Calculations on an isolated pair of neutral P and Ba atoms (lowest electronic state found) with scalar-relativistic r2SCAN yield a highest occupied orbital energy (0.25 Å apart) of -3.76 eV, a highest occupied orbital energy (0.3 Å apart) of -2.90 eV, a highest occupied orbital energy (0.35 Å apart) of -2.62 eV, a highest occupied orbital energy (0.4 Å apart) of -2.76 eV, a highest occupied orbital energy (0.45 Å apart) of -2.99 eV and a highest occupied orbital energy (0.5 Å apart) of -4.04 eV.